Simulation summary

Crystal; Case; Theory; Remark; Core-level Hf 4f7/2 binding-energy shift (relative to the substrate's own line) [eV]
a-HfO₂ (6.7 F/nm²); "surface Hf atom (bonded to 5 O and F, and to N of the adsorbate; 3.4 Å below the adsorbate-free surface's top heavy atom) beside intact adsorbed SiMe2(NMe2)2, 0.84 nm⁻² coverage"; PBEsol ΔSCF on r2SCAN+rVV10 geometries; "its lab check passed, but had no case like this; one small patch, and a learned potential made the glass; the surface is metastable, as it has a lower form; less sure for a transition metal in a compound"; 0.41